Calculated properties

According to DFT (LDA), InScO3 (R3c, rhombohedral) has an elastic modulus C33 of 240.8 GPa, an elastic modulus C44 of 75.29 GPa, a Poisson's ratio (Voigt–Reuss–Hill average) of 0.327, a polycrystalline longitudinal sound velocity of 7.038 km/s, a transverse acoustic velocity vT in polycrystalline form of 3.570 km/s and an elastic Debye temperature θD of 522.0 K.